1. CdK2Cl4 [C2/m]: CAM-B3LYP calculated max. energy gap near EF 8.091 eV, calculated energy of the lowest unoccupied state relative to the highest occupied state 8.091 eV
2. Mo4V [C2/m], (010) surface plane, 6.6 Å film: r2SCAN+SOC density of states within about 0.2 eV of the Fermi energy 1.032 states/eV per atom
3. UPS [P4/nmm], (100) surface plane, 14.8 Å film: GGA-PBEsol work function 3.7 eV
4. AlInAg2Pd2Zr2 [P-4m2]: r²SCAN density of states within about 0.4 eV of the Fermi energy 0.399 states/eV per atom
5. Co, thin film exposing the (0001) face, about 10 Å thick, with Ir for the outermost Co: WC density of states within about 0.2 eV of the Fermi energy 1.123 states/eV per atom, spin polarisation near the Fermi level -11.73 %, maximum local spin moment 1.688 μB
6. Hf6CuTe2, (10-10) film, about 13 Å thick (on the ordered crystal's own axes), with Zr for the outermost Hf: r²SCAN net magnetization 0.2 μ_B/atom
7. CuSrBaSi2O7 [P2_1]: HSE B0 92 GPa
8. IrLa2Ge3 [Fmmm], manganese replacing iridium, 1 in 4: r²SCAN substitutional energy 1.3 eV
9. SrAgAl6 [P4/mmm], neutral Ag vacancy, 32-atom cell: rSCAN density of states within about 0.4 eV of the Fermi energy 0.276 states/eV per atom
10. GaCd2AgTe4 [Pm]: r²SCAN Voigt–Reuss–Hill shear modulus 12.94 GPa, Young's modulus E in the Hill approximation 35.08 GPa, Poisson's ratio (Hill) 0.356, polycrystalline P-wave velocity 3.179 km/s, S-wave velocity of the polycrystalline material 1.504 km/s, θD from the mean sound velocity 156.9 K
11. TiAlScO5 [Cmc2_1], sulfur replacing oxygen (site 4 of 5), 1 in 30: vdW-DF2 (remark: doubtful: it includes the strain energy of another functional's geometry) substitutional energy 3.8 eV
12. Co13Ni3 [Amm2]: r²SCAN density of states within about 0.4 eV of the Fermi energy 0.787 states/eV per atom, spin polarisation near the Fermi level -66.99 %, maximum local spin moment 1.903 μB
13. Ga2In2Se3Te [Pm], 2D slab, 1 layer: vdW-DF2 (remark: doubtful) ionization energy 6.2 eV
14. monoclinic AlNbO4 [C2/m]: r2SCAN+rVV10 calculated max. energy gap near EF 4.033 eV, calculated energy of the lowest unoccupied state relative to the highest occupied state 4.033 eV
15. SrPS3 [P2_1/c], tin replacing phosphorus, 25% Sn: DFT-LDA net spin magnetic moment per cell 0.978 μB, maximum local spin moment 0.096 μB
16. LuAlNb2O8 [P1], Hf substituting for Nb (6-fold site), 1 in 6: r²SCAN (remark: doubtful: two programs disagree under PBEsol) substitutional energy 0.4 eV